DFT results

Q: What does RPBE//rev-vdW-DF2 give for the reaction IrCl(CO)3* → IrCl(CO)2* + CO* on Ir(111) (remark: it probably has a faster way to split)?
A: The intrinsic activation energy of the surface step, from the adsorbed reactant is 0.02 eV and the transition-state energy relative to the gas-phase reactant is -1.54 eV.